Simulation summary

formula; space group; functional; total energy relative to the hexagonal close-packed (A3) phase [meV/atom]
Zr; Fm-3m, cubic; PET-OMat-S (machine-learned potential); 33.37
Hf; Fm-3m, cubic; PET-OMAD-S (machine-learned potential); 61.66